Computed values

Task: estimate the r2SCAN+D3(BJ) result for the Se_{S}⁰ defect (site 7 of 7) in trigonal TaSn3S7Se [P3m1] (vs. pure elements, 36 atoms/cell).
Answer: formation energy 0.32 eV

Q: What does vdW-DF give for the V_{Al}⁰ defect (site 1 of 2) in alpha′-aluminum trihydride (72-site supercell, μ_Al at the Al-rich limit) (remark: doubtful: it includes the strain energy of another functional's geometry)?
A: The formation energy is 3.97 eV.

Q: What does GGA-PBEsol give for a neutral Hg vacancy in Ag2HgGeS2Te2 [Fmm2] (32-atom cell, from the pure elements)?
A: The formation energy is 0.64 eV.

Task: estimate the r2SCAN meta-GGA result for a neutral Zn vacancy (site 1 of 2) in Hf4CuZn3 [P4/mmm] (32-atom cell, from the pure elements).
Answer: formation energy 1.92 eV

Task: estimate the PET-OMAD-S (machine-learned potential) result for the V_{Zn}⁰ defect (site 1 of 5) in orthorhombic ordered Cd0.375Zn0.625Se [Pmm2] (vs. pure elements, 32 atoms/cell).
Answer: formation energy 3.19 eV

Task: estimate the r2SCAN meta-GGA result for the Ti_{Co}⁰ defect in tetragonal Ti2CoAl2 [I4mm] (vs. pure elements, 25 atoms/cell).
Answer: formation energy 1.69 eV

Task: estimate the DFT-LDA result for the V_{O}⁰ defect (site 3 of 6) in monoclinic La2YScO6 [Pm] (vs. pure elements, 30 atoms/cell) (remark: doubtful: it includes the strain energy of another functional's geometry).
Answer: formation energy 6.47 eV

Q: What does r2SCAN+D3(BJ) give for the V_{S}⁰ defect (site 2 of 4) in trigonal ordered Ga0.625Al0.375Se0.5S0.5 [P3m1] (vs. pure elements, 48 atoms/cell)?
A: The formation energy is 3.65 eV.

Task: estimate the SOGGA result for the V_{N}⁰ defect (site 2 of 3) in monoclinic Zr7CN6 [C2/m] (vs. pure elements, 42 atoms/cell) (remark: doubtful: it includes the strain energy of another functional's geometry).
Answer: formation energy 3.19 eV

Q: What does r2SCAN meta-GGA give for the V_{Au}⁰ defect (site 4 of 4) in monoclinic Au8Cu3 [C2/m] (33-site supercell, μ_Cu at the Cu-rich limit)?
A: The formation energy is 0.62 eV.

Q: What does GGA-PBEsol give for the V_{Ni}⁰ defect (next to 12 Ni) in tetragonal FeNi7 [I4/mmm] (32-site supercell, μ_Ni at the Ni-rich limit)?
A: The formation energy is 1.72 eV.

Q: What does PET-OMat-S (machine-learned potential) give for the V_{Pt}⁰ defect (8-fold site) in tetragonal Ca2ZrPt3Ge4 [P-4m2] (vs. pure elements, 30 atoms/cell)?
A: The formation energy is 2.57 eV.

Task: estimate the GGA-PBEsol result for the V_{Si}⁰ defect in orthorhombic Zr3TaSi2 [Fmm2] (vs. pure elements, 36 atoms/cell).
Answer: formation energy 4.01 eV

Task: estimate the r2SCAN+D3(BJ) result for a neutral Ba vacancy (12-fold site) in Ba3Al2Sn3 [P21/m] (32-atom cell, from the pure elements) (remark: doubtful: it includes the strain energy of another functional's geometry).
Answer: formation energy 2.64 eV

Q: What does r2SCAN meta-GGA give for the As_{i}⁰ defect in monoclinic In2AlAs3 [P2_1] (vs. pure elements, 48 atoms/cell) (remark: doubtful)?
A: The formation energy is 3.31 eV.

Q: What does PET-MAD-S 1.6 (machine-learned potential) give for the V_{Cd}⁰ defect (site 3 of 3) in triclinic Cd3Zn4Te7 [P1] (vs. pure elements, 42 atoms/cell)?
A: The formation energy is 2.28 eV.

Task: estimate the r2SCAN meta-GGA result for the V_{Sn}⁰ defect (site 1 of 3) in monoclinic ordered Sn0.5Ge0.5Te [C2] (vs. pure elements, 36 atoms/cell) (remark: doubtful).
Answer: formation energy 0.58 eV

Q: What does HSE06 hybrid DFT give for the V_{N}⁰ defect (site 2 of 7) in orthorhombic Y3Sc2In2N7 [Imm2] (vs. pure elements, 28 atoms/cell) (remark: doubtful: it includes the strain energy of another functional's geometry)?
A: The formation energy is 2.47 eV.

Task: estimate the PET-OMat-S (machine-learned potential) result for the Cd_{Sn}⁰ defect in trigonal PbCdSnS3 [P3m1] (vs. pure elements, 24 atoms/cell).
Answer: formation energy -0.07 eV

Q: What does DFT-LDA give for the V_{C}⁰ defect (site 2 of 3) in tetragonal SnSi5C6 [P-4m2] (vs. pure elements, 48 atoms/cell) (remark: doubtful: it includes the strain energy of another functional's geometry)?
A: The formation energy is 3.94 eV.

Task: estimate the r2SCAN meta-GGA result for the Zr_{Ta}⁰ defect in tetragonal ZrTaNb2 [P4/mmm] (vs. pure elements, 32 atoms/cell).
Answer: formation energy 0.32 eV

Task: estimate the r2SCAN+SOC result for the C_{i}⁰ defect in triclinic Ba8IrO2 [P-1] (vs. pure elements, 33 atoms/cell) (remark: doubtful: it includes the strain energy of another functional's geometry).
Answer: formation energy 1.35 eV

Task: estimate the PET-OMat-S+D3(BJ) (machine-learned potential) result for the Hg_{S}⁰ defect (site 1 of 5) in monoclinic ordered Cd0.2Hg0.6Zn0.2S [Cm] (vs. pure elements, 30 atoms/cell).
Answer: formation energy 3.41 eV

Q: What does GGA-PBEsol give for the V_{Fe}⁰ defect (site 1 of 5) in triclinic Fe4Ni3 [P-1] (28-site supercell, μ_Fe at the Fe-rich limit)?
A: The formation energy is 1.81 eV.